{"formula": "Y2NiB10", "sg": "Pbam", "xc": "r²SCAN", "interband contribution to ε2 at 3 eV": 8.9, "interband contribution to ε2 at 5 eV": 8.2}